Q: What does r2SCAN+rVV10 give for orthorhombic AgLi2Br3 in Imm2?
A: The mean net atomic charge of Li from Bader analysis is 0.90 e, the mean net atomic charge of Ag from Bader analysis is 0.48 e and the mean net atomic charge of Br from Bader analysis is -0.76 e.

Q: What does r2SCAN+rVV10 give for tetragonal InRbTe2 in I4/mcm?
A: The mean net atomic charge of Rb from Bader analysis is 0.78 e, the mean net atomic charge of In from Bader analysis is 0.83 e and the mean net atomic charge of Te from Bader analysis is -0.81 e.

Task: estimate the r2SCAN result for orthorhombic In3PdBa in Cmcm.
Answer: mean net atomic charge of Ba from Bader analysis 1.25 e, mean net atomic charge of Pd from Bader analysis -0.93 e and mean net atomic charge of In from Bader analysis -0.11 e

Task: estimate the r2SCAN result for tetragonal Ru3MoZr4 in P4/mmm.
Answer: mean net atomic charge of Zr from Bader analysis 1.43 e, mean net atomic charge of Mo from Bader analysis -1.11 e and mean net atomic charge of Ru from Bader analysis -1.54 e

Task: estimate the r2SCAN result for trigonal Mo2MgBaO8 in P-3m1.
Answer: mean net atomic charge of Ba from Bader analysis 1.68 e, mean net atomic charge of Mg from Bader analysis 1.78 e, mean net atomic charge of Mo from Bader analysis 2.72 e and mean net atomic charge of O from Bader analysis -1.11 e

Q: What does r2SCAN give for triclinic CrY6Ge2S14 in P1?
A: The mean net atomic charge of Y from Bader analysis is 2.05 e, the mean net atomic charge of Cr from Bader analysis is 1.20 e, the mean net atomic charge of Ge from Bader analysis is 1.44 e and the mean net atomic charge of S from Bader analysis is -1.17 e.

Task: estimate the r2SCAN result for tetragonal Cu9SrSi4 in I4/mcm.
Answer: mean net atomic charge of Sr from Bader analysis 1.39 e, mean net atomic charge of Cu from Bader analysis -0.12 e and mean net atomic charge of Si from Bader analysis -0.07 e

Task: estimate the r2SCAN result for Sc5PtAg4 in P4/mmm.
Answer: mean net atomic charge of Sc from Bader analysis 1.58 e, mean net atomic charge of Pt from Bader analysis -1.94 e and mean net atomic charge of Ag from Bader analysis -1.49 e

Task: estimate the r2SCAN result for tetragonal SnAg2La2 in P4/mbm.
Answer: mean net atomic charge of La from Bader analysis 1.37 e, mean net atomic charge of Ag from Bader analysis -0.92 e and mean net atomic charge of Sn from Bader analysis -0.91 e

Q: What does r2SCAN give for tetragonal Zn4Cu2Pd in I4/mmm?
A: The mean net atomic charge of Pd from Bader analysis is -0.63 e, the mean net atomic charge of Cu from Bader analysis is -0.20 e and the mean net atomic charge of Zn from Bader analysis is 0.26 e.

Q: What does r2SCAN+U give for TlCdMoF6 in P-31c?
A: The mean net atomic charge of Tl from Bader analysis is 0.93 e, the mean net atomic charge of Cd from Bader analysis is 1.51 e, the mean net atomic charge of Mo from Bader analysis is 2.16 e and the mean net atomic charge of F from Bader analysis is -0.77 e.

Q: What does r2SCAN give for orthorhombic Al6Cu5Mn in Immm?
A: The mean net atomic charge of Mn from Bader analysis is -1.30 e, the mean net atomic charge of Cu from Bader analysis is -1.40 e and the mean net atomic charge of Al from Bader analysis is 1.38 e.

Task: estimate the r2SCAN+rVV10 result for monoclinic MgPbK2Cl6 in P21/c.
Answer: mean net atomic charge of K from Bader analysis 0.87 e, mean net atomic charge of Pb from Bader analysis 1.33 e, mean net atomic charge of Mg from Bader analysis 1.74 e and mean net atomic charge of Cl from Bader analysis -0.80 e

Task: estimate the r2SCAN+rVV10 result for C12H17ClO3 in P-1.
Answer: mean net atomic charge of C from Bader analysis 0.22 e, mean net atomic charge of H from Bader analysis 0.08 e, mean net atomic charge of O from Bader analysis -1.20 e and mean net atomic charge of Cl from Bader analysis -0.33 e

Q: What does r2SCAN give for cubic Mo4NbHf in F-43m?
A: The mean net atomic charge of Hf from Bader analysis is 1.48 e, the mean net atomic charge of Nb from Bader analysis is 0.83 e and the mean net atomic charge of Mo from Bader analysis is -0.58 e.

Task: estimate the r2SCAN result for monoclinic RhNaF5 in C2/c.
Answer: mean net atomic charge of Na from Bader analysis 0.92 e, mean net atomic charge of Rh from Bader analysis 2.05 e and mean net atomic charge of F from Bader analysis -0.59 e

Task: estimate the r2SCAN result for ScPd4Zn5 in P4/mmm.
Answer: mean net atomic charge of Sc from Bader analysis 1.36 e, mean net atomic charge of Pd from Bader analysis -0.52 e and mean net atomic charge of Zn from Bader analysis 0.14 e

Q: What does r2SCAN give for monoclinic Rh3Na2O6 in C2/m?
A: The mean net atomic charge of Na from Bader analysis is 0.89 e, the mean net atomic charge of Rh from Bader analysis is 1.41 e and the mean net atomic charge of O from Bader analysis is -1.00 e.

Task: estimate the r2SCAN result for tetragonal SnAu4Ag3 in I4/mmm.
Answer: mean net atomic charge of Ag from Bader analysis 0.20 e, mean net atomic charge of Au from Bader analysis -0.34 e and mean net atomic charge of Sn from Bader analysis 0.75 e

Q: What does r2SCAN give for tetragonal Rh2CrO6 in P42/mnm?
A: The mean net atomic charge of Cr from Bader analysis is 2.07 e, the mean net atomic charge of Rh from Bader analysis is 1.71 e and the mean net atomic charge of O from Bader analysis is -0.91 e.

Task: estimate the r2SCAN result for Sr3B2N4 in Pm-3m.
Answer: mean net atomic charge of Sr from Bader analysis 1.56 e, mean net atomic charge of B from Bader analysis 2.10 e and mean net atomic charge of N from Bader analysis -2.21 e

Q: What does r2SCAN give for Ca5In2Ge in I4/mcm?
A: The mean net atomic charge of Ca from Bader analysis is 1.30 e, the mean net atomic charge of In from Bader analysis is -1.93 e and the mean net atomic charge of Ge from Bader analysis is -2.62 e.

Task: estimate the r2SCAN+rVV10 result for orthorhombic ScAuLa2Te5 in Cmc21.
Answer: mean net atomic charge of La from Bader analysis 1.71 e, mean net atomic charge of Au from Bader analysis -0.48 e, mean net atomic charge of Sc from Bader analysis 1.67 e and mean net atomic charge of Te from Bader analysis -0.92 e

Q: What does r2SCAN+rVV10 give for DySb in Fm-3m?
A: The mean net atomic charge of Dy from Bader analysis is 1.63 e and the mean net atomic charge of Sb from Bader analysis is -1.63 e.